When Mo2ReS5Te [Cm] is calculated with r²SCAN+D3(BJ), the mean separation ⟨d⟩ between molybdenum and its 6 closest neighbors is 2.460 Å and the mean separation ⟨d⟩ between rhenium and its 6 closest neighbors is 2.438 Å.